Computed values

[r²SCAN] amorphous In-Zn oxide (In:Zn = 1:2), O atom (bonded to 1 In and 3 Zn; to 1 In and 2 Zn without the defect; 3.73 Å from the defect) at an O vacancy with two H 4.3 Å away (charge 0; as two H on metals; the missing O was bonded to 4 In; the metals nearest to the vacant site are In at 2.2 Å, In at 2.7 Å, In at 2.7 Å, In at 2.9 Å and Zn at 3.0 Å) (remark: such values missed their lab check; a learned potential made the glass; includes a lasting rearrangement of the glass): ¹⁷O quadrupolar coupling constant C_Q = 1.31 MHz, EFG asymmetry parameter η = 0.84